Simulation summary

## Ba2Pt2Ga3Sn (space group P1)
r2SCAN results
density of states within about 0.4 eV of the Fermi level: 0.477 states/eV per atom

## Bi2Sb4SeTe8 (space group C2/m)
HSEsol results
calculated band gap: 0.42 eV

## Ba4Zn2In (space group R-3m), (11-20) surface plane, 8.6 Å film
PBEsol results
surface energy: 0.45 J/m2

## Mn2CoNi (space group I-4m2), (100) surface plane, 7.0 Å film
PBEsol results
remark: doubtful
density of states within about 0.2 eV of the Fermi level: 1.265 states/eV per atom
spin polarisation near the Fermi level: 19.45 %
largest spin moment on one atom: 3.388 μB

## Ba2MgAu4Si3 (space group P-4m2), Al substituting for Si (Al_Si) (4-fold site), 1 in 12
HSE06 results
remark: doubtful: it includes the strain energy of another functional's geometry
substitution energy: -0.40 eV

## RbLiSnCl6 (space group P312), (11-20) surface plane, 13.0 Å film
PBEsol+D3(BJ) results
remark: doubtful: it includes the strain energy of another functional's geometry
surface energy: 0.48 J/m2

## CoPt6Sn (space group P4/mmm), neutral Pt-on-Co antisite, 32-atom cell
r2SCAN results
remark: doubtful
net spin moment of the cell: 2.394 μB

## NaTlO2 (space group I41/amd), (101) surface, 4.3 Å film
r2SCAN results
ionization energy: 4.92 eV

## Ba3Cr2S6 (space group R-3c), neutral Ba interstitial, 44-atom cell
r2SCAN results
remark: not the ground state
largest shift of a host atom: 0.950 Å

## Ag2BiO3 (space group Pnn2), Au substituting for Ag (Au_Ag) (3-fold site), 1 in 8
PBEsol results
substitution energy: 0.54 eV

## Ta4W3 (space group I4/mmm), neutral antisite W on the Ta sublattice (W_Ta) (next to 9 Ta and 5 W), 35-atom cell, W-rich
PET-MAD-S 1.6 (machine-learned potential) results
defect formation energy: -0.20 eV

## ZrMn6GaSn5 (space group P-6m2), neutral native Sn interstitial (Sn_i), 39-atom cell
r²SCAN+rVV10 results
density of states within about 0.4 eV of the Fermi level: 0.640 states/eV per atom
spin polarisation near the Fermi level: -37.79 %
largest spin moment on one atom: 3.805 μB

## La2WO6 (space group P2_1/c), Cl substituting for O (Cl_O) (site 2 of 3), 8.33% Cl
r²SCAN+rVV10 results
remark: doubtful: differences from other cells or methods may come from unequal k-meshes, smearings or other settings
largest spin moment on one atom: 0.348 μB

## V2MoAu (space group P4/mmm), (110) surface, 11.0 Å film
PBEsol results
surface energy: 2.26 J/m2

## VW2B2 (space group P4/mbm), neutral W vacancy, 30-atom cell
SG4 results
density of states within about 0.4 eV of the Fermi level: 0.425 states/eV per atom

## Ti2V2GeSi (space group P4mm), Hf substituting for vanadium (Hf_V), 1 in 8
PBEsol results
density of states within about 0.4 eV of the Fermi level: 0.629 states/eV per atom

## LaLu3O6 (space group Cm)
PBEsol results
calculated band gap: 3.42 eV

## Ba2CaYTe4 (space group P2/m), neutral Te vacancy (next to 3 Ba, 2 Ca and 1 Y), 32-atom cell
rMS-RPBEl results
density of states within about 0.4 eV of the Fermi level: 0.365 states/eV per atom

## Ti2TaNbC4 (space group P4mm), (110) surface, 8.8 Å film
GAM results
remark: doubtful: it includes the strain energy of another functional's geometry
surface energy: 1.15 J/m2

## Pt6PdSn (space group P4/mmm), Ga substituting for Sn (Ga_Sn), 1 in 4
PBEsol results
density of states within about 0.4 eV of the Fermi level: 0.990 states/eV per atom

## WMo2SSe5 (space group Cm)
LDA results
calculated smallest direct gap: 1.427 eV

## tellurium trioxide (TeO3) (space group C2/m), freestanding sheet, 2 layers
PET-MAD-S 1.6+D3(BJ) (machine-learned potential) results
cleavage energy: 0.22 J/m2

## Hf2VC3 (space group I4/mmm), (110) surface plane, 9.0 Å film
HSE12s results
calculated band gap: 0.00 eV

## Au2AgAl (space group P4/mmm)
PBEsol results
density of states within about 0.4 eV of the Fermi level: 0.286 states/eV per atom